formula, system, functional, remark, lower end of the estimated range of log10 of the TiN(100) versus SiO2 uptake-rate ratio at 150 °C, log10(r_TiN(100)/r_SiO2) upper bound (150 °C)
adsorbate-free TiN(100) paired with non-crystalline SiO2 bearing 4.1 OH per square nanometre, "initial uptake of tricarbonyl(1,3-cyclohexadiene)ruthenium after the inhibitor acetic acid (100 Pa; a layer with a one-molecule gap in each cell wherever it stays), precursor pressure of 10 Pa", transition-state theory on optB88-vdW//r2SCAN+rVV10 (no better than guessing on published processes), "r2SCAN+rVV10 missed its lab check on sticking probabilities; first steps on ideal surfaces, not a film's selectivity; one patch of a glass that a learned potential made; the limits are for a further step that takes 1 s or no time; the slab has a lower form; this approach missed its lab check on selectivity; uptake on TiN(100) is rough", -1.9, 12.3